First-principles data

r2SCAN+rVV10 predicts that the reaction Si-OH + H2S → Si-SH + H2O of one molecule with one Si-OH bond in amorphous SiO2 (OH/Si = 1/6, modeled as Si36O75H6) (at one 1.61 Å bond picked for a low transition state, with the attacked Si bonded to 4 O, and the leaving O to 1 H and 1 Si at an angle of 125° to the bond, at the transition state) (remark: the glass is a bond-switching model; the highest of 2 saddles) has a net Bader charge of the silicon atom under attack of 3.20 e, a net Bader charge on the departing O of -1.43 e, a net atomic charge of the molecule's S from Bader analysis of -0.51 e and a Bader charge of the transferred hydrogen of 0.59 e.
r2SCAN+rVV10 gives the reaction Si-N + H2S → Si-SH + H-N of one molecule with one Si-N bond in amorphous SiOCN with 11% H (modelled as Si40O40N18C10H14) (at one 1.75 Å bond picked for a low product, with the attacked Si bonded to 2 O and 2 N, and the leaving N to 3 Si at angles of 125° and 126° to the bond, at the transition state) (remark: the glass is a bond-switching model) a net Bader charge of the silicon atom under attack of 3.09 e, a net Bader charge on the departing N of -2.05 e, a net atomic charge of the molecule's S from Bader analysis of -0.57 e and a Bader charge of the transferred hydrogen of 0.45 e.